Calculations on a (010)-oriented SrN₆ surface [Fddd] (t_film = 11.5 Å) with r²SCAN yield an electron affinity of 1.92 eV.
With LDA, we obtain for a Bi substitutional on Sn (Bi(Sn)) in zeta′-Au₅Sn (substituted fraction x = 1/4) (remark: doubtful: it includes the strain energy of another functional's geometry) a substitution energy of 0.70 eV.
Calculations on an As substitutional on Se (As(Se)) (site 3 of 5) in Hf₂Pt₂Se₅Te₃ [Pm] (substituted fraction x = 1/10) with HSE06+D3(BJ) yield a density of states within about 0.4 eV of the Fermi level of 0.154 states/eV per atom.
With r²SCAN+rVV10, we obtain for a C substitutional on O (C(O)) (site 3 of 4) in CaAl₂O₄ [P2₁/m] (12.5% C substitution) a calculated gap between filled and empty levels of 0.802 eV.
Calculations on a neutral vacancy on the As sublattice (V(As)) in Pt₅TlAs [P4/mmm] (28 atoms/cell) with optB88-vdW yield a density of states within about 0.4 eV of the Fermi level of 0.618 states/eV per atom.
With HSE06+D3(BJ), we obtain for a Te substitutional on S (Te(S)) (6-fold site) in ikunolite (Bi₄S₃) (substituted fraction x = 1/12) a density of states within about 0.4 eV of the Fermi level of 0.145 states/eV per atom.
With HSE06, we obtain for a B substitutional on C (B(C)) (site 2 of 3) in Sn₂Ge₇C₃ [Cm] (substituted fraction x = 1/9) a density of states within about 0.4 eV of the Fermi level of 0.060 states/eV per atom.
With DD-RSH-CAM, we obtain for tialite (Al₂TiO₅) a calculated widest gap near the Fermi level of 6.683 eV and a calculated gap between filled and empty levels of 6.683 eV.
Calculations on Si substituting for N (site 1 of 3) in InAl5N3P3 [P3m1] (1 in 12) with GGA-PBEsol yield a lattice constant a of 3.551 Å, a lattice constant c of 17.66 Å, a mean distance from the doped site to its 4 nearest neighbours of 2.323 Å and a change in volume per atom of 3.519 %.
Calculations on Pb₃CdS₂Se₂ [R-3m] with HSE06 yield an energy of formation of -0.58 eV/atom.
With HSE06+BSE, we obtain for a 2D sheet of CdI2-type SiS₂ (2-layer) a binding energy of the lowest direct exciton of 0.618 eV and an energy of the lowest bright exciton of 2.524 eV.
With HSEsol, we obtain for a (110)-oriented Mg₅Hf₃ surface [P4/mmm] (t_film = 6.6 Å) (remark: doubtful: it includes the strain energy of another functional's geometry) a surface energy of 1.31 J/m2.
With r²SCAN, we obtain for a neutral vacancy on the Co sublattice (V(Co)) in CoNi₂Cu [P4/mmm] (32-atom host supercell, chemical potentials taken from the elemental phases) a defect formation energy of 1.79 eV.
With r²SCAN, we obtain for a Sb substitutional on Mo (Sb(Mo)) (site 1 of 3) in WMo₅N₆ [R32] (substituted fraction x = 1/20) a density of states within about 0.4 eV of the Fermi level of 0.504 states/eV per atom.
With r²SCAN, we obtain for a (110)-oriented Sc₃BiTe₂ surface [I4/mmm] (t_film = 11.7 Å) a surface energy of 0.34 J/m2.
With r²SCAN, we obtain for a (001)-oriented PdAg₂ surface [Pnma] (t_film = 4.5 Å) a surface energy of 1.17 J/m2.